{"formula": "SrCaSb", "sg": "I4/mmm, tetragonal", "case": "at a pressure of 2 GPa", "xc": "DFT-PBEsol", "remark": "without LO-TO splitting", "highest zone-center phonon frequency [cm⁻¹]": 223}
{"formula": "LaCuO3", "sg": "Ama2, orthorhombic", "xc": "revPBE0", "remark": "without LO-TO splitting", "highest zone-center phonon frequency [cm⁻¹]": 672}